compound; symmetry; case; functional; remark; result
gallium dangling bond back-bonded to three nitrogen atoms near the interface of Al₂O₃ with the (0001) surface of Al₀.₂₅Ga₀.₇₅N; -; 0.9 Å into the Al0.25Ga0.75N from interface 1, the Ga face, (0001), of Al0.25Ga0.75N against Al2O3, total charge 0, reaction: among the atoms of Ga-F + H2O, a step that breaks Ga-F, O-Al, Al-F and O-H and forms O-H, Al-O and Al-F; DFT-HSE06; "one path at one site in one model; the reactants have a lower arrangement; not checked against measurements"; reaction energy (final less initial state) -0.22 eV
amorphous InGaZnO₄ with a surface OH density of 6.9 nm⁻²; -; "C atom (bonded to H and 2 C; C-C 1.38 to 1.45 Å) of intact adsorbed Pt(MeCp)Me3, adsorbed at an areal density of 0.86/nm²"; r²SCAN ΔSCF on r²SCAN+rVV10 geometries; "not checked against measurements; one small patch, and a learned potential made the glass; the surface is metastable, as it has a lower form; partly dissociated, with a bond stretched by over 18%; a bond of the surface opens"; "core-level C 1s binding-energy shift (relative to C bonded to H, 2 C and Pt in gaseous Pt(MeCp)Me3, 1.43, 1.43 and 2.33 Å from its heavy neighbours) -1.34 eV; initial-state part of the C 1s shift (relative to C bonded to H, 2 C and Pt in gaseous Pt(MeCp)Me3, 1.43, 1.43 and 2.33 Å from its heavy neighbours) -0.45 eV; final-state (screening) part of the C 1s shift (relative to C bonded to H, 2 C and Pt in gaseous Pt(MeCp)Me3, 1.43, 1.43 and 2.33 Å from its heavy neighbours) -0.89 eV"
Mo₃Al; Pm-3n; Cr₃Si-type crystal, [110] tensile test, cell otherwise free to relax; DFT-r2SCAN; -; "volume change (at 15% tensile strain) 7.0 %; volume change (at 17.5% tensile strain) 8.1 %; volume change (at 20% tensile strain) 9.3 %; volume change (at 22.5% tensile strain) 10.4 %; volume change (at 25% tensile strain) 11.6 %; volume change (at 27.5% tensile strain) 12.5 %"
the reaction SiH2I2* → SiH2I* + I* on Si-terminated NbSi2(10-12) precovered with 7.8 CH3O per nm²; -; 1.53 nm² cell; r²SCAN+rVV10//rev-vdW-DF2; "not checked against measurements; the surface itself rearranges; it may split as it lands; the layer rearranges into a higher form than its reference, and a lower one may exist; an adsorbed state may be short-lived"; reaction energy (each species adsorbed separately) 0.81 eV
SrTiO₃ (perovskite, 8 f.u. cell, 4 Ba in place of Sr); -; one quasi-random cell, (111) film at -2% biaxial strain, space group C2/c; DFT (LDA); "not checked against measurements; for one orientation of the dopants; its symmetry isn't settled"; "strain energy relative to the stress-free cell 57.6 meV per formula unit; mean in-plane stress (positive if tensile) -8.2 GPa"
amorphous In2O3; -; "O atom (bonded to 4 In; 3.19 Å from the defect) at interstitial H (charge -1; as a hydroxyl; nearest metals In at 2.5 Å, In at 2.6 Å, In at 2.7 Å, In at 2.8 Å and In at 2.9 Å)"; DFT-r2SCAN; "not checked against measurements; a learned potential made the glass; it may ionize in a larger cell; metals trap two of the electrons, and in HSE06 such forms are almost never as stable as charge +1; includes a lasting rearrangement of the glass; without the cell's charged background, about 0.2 eV higher per unit of positive charge; with the core hole its sign may differ"; "initial-state O 1s binding-energy shift (relative to its element's mean in the defect-free film) 0.65 eV; initial-state O 1s binding-energy shift (relative to the same atom without the defect) -0.03 eV"
monoclinic Ga₂O₃; -; Cr incorporated on the Ga sublattice (Cr_Ga), octahedral Ga site, charge state +1, 2 unpaired electrons, no free-carrier scattering, direction-averaged; HSE06 (partly with r²SCAN force constants) + T-matrix and Boltzmann transport; "the same calculation in r2SCAN missed its lab check on dopants that give free carriers; the defect's scattering is probably a little low; leaves out scattering by the defect's spin or reorientation; the change in the bonds probably reaches beyond the atoms calculated"; threshold defect concentration (lowering the lattice thermal conductivity at 300 K by 10%) 6.8e+19 cm⁻³
oxidation of the Al–P bond in the AlP cluster model Al(OH)₂(H₂O)-PH₂ by H₂O₂ in aqueous solution; -; stepwise oxidative pathway, 1 M etchant, 3 added explicit waters; PBE0-D3(BJ)/SMD//B3LYP-D4; "this method missed its lab check; includes the metal's uptake of water; the metal may hold too few waters"; "Gibbs energy of the reactant complex relative to the separated reactants (25 °C) -17.1 kJ/mol; Gibbs energy of the first transition state relative to the separated reactants (H transfer, 25 °C) 20.0 kJ/mol; Gibbs energy of the first intermediate relative to the separated reactants (with the bond whole and no new group other than water on the metal, 25 °C) -23.4 kJ/mol; Gibbs energy of the second transition state relative to the separated reactants (Al-O forms, 25 °C) -16.3 kJ/mol; Gibbs energy of the second intermediate relative to the separated reactants (with the bond whole and a new group other than water on the metal, 25 °C) -27.4 kJ/mol; Gibbs energy of the third transition state relative to the separated reactants (2 H transfers, 25 °C) -10.9 kJ/mol"
amorphous SiO2 with 4.1 F per nm²; -; "etch step (*O)2SiF2 + Cl2(g) → (*O)SiClF2 + *OCl (Cl2 breaking the Si-O back bond; once the site has reacted with 1 HF), at a site where one Si atom starts bonded to F at 1.56, F at 1.57, O at 1.60, O at 1.60 Å, 1.45 nm² cell"; r²SCAN+rVV10; "one patch of a glass that a learned potential made; one site of one small amorphous model; the surface is metastable, as it has a lower form"; "Si-Cl distance at the transition state (a bond that the reaction forms) 2.21 Å; O-Cl distance at the transition state (a bond that the reaction forms) 2.22 Å; Cl-Cl distance at the transition state (a bond that the reaction breaks) 2.90 Å; Si-O distance at the transition state (a bond that the reaction breaks) 1.74 Å; lower bound on the transition state's imaginary frequency 257 cm-1"
GaP; F-43m; Si substituting for P at the P-core 60° perfect dislocation, Burgers vector 1/2⟨110⟩, line along ⟨110⟩, glide plane (111), core structure: glide set, with a 5/7 ring and a single period, one defect per 15.4 Å of line; DFT-r2SCAN; this method missed its lab check in Si; binding energy to the dislocation (positive if they attract, charge 0) 0.67 eV
reaction [TeO(HO₂)₂(OH)₃]⁻(aq) ⇌ [TeO₂(HO₂)₂(OH)₂]²⁻(aq) + H⁺(aq); -; ligand, in any protonation state: peroxide; r²SCAN-D4/SMD//B3LYP-D4 with 12 explicit outer waters; "the same calculation in ωB97M-V/SMD missed its lab check; the method's mean absolute error on like measurements is 2.6 log units"; pKa at 25 °C 8.2
P21/c monoclinic phase of HfO₂ with Sc dopants on 12.5% of cation sites and Mo co-dopants on 6.25%; -; zero pressure, one Hf₂₆Sc₄Mo₂O₆₄ SQS; DFT-HSE06; not checked against measurements; calculated band gap (counting any defect levels) 3.07 eV